First-principles data

clean Mo(110) vs. a-Si₃N₄, σ(NH₂) = 4.3 nm⁻², σ(NH) = 4.3 nm⁻², initial uptake of MoO2Br2 after the inhibitor bis(dimethylamino)dimethylsilane (100 Pa; a layer with a one-molecule gap in each cell wherever it stays), gas-phase precursor at a pressure of 10 Pa by transition-state theory on rev-vdW-DF2//r²SCAN+rVV10 (no better than guessing on published processes) (remark: this method missed its lab check on sticking probabilities; first steps on ideal surfaces, not a film's selectivity; one patch of a glass that a learned potential made; the slab has a lower form; this approach missed its lab check on selectivity; uptake on Mo(110) is rough) => orders of magnitude by which uptake on Mo(110) is faster than on Si₃N₄ at 250 °C 0.0, orders of magnitude by which uptake on Mo(110) is faster than on Si₃N₄ at 400 °C 0.1, orders of magnitude by which uptake on Mo(110) is faster than on Si₃N₄ at 550 °C 0.3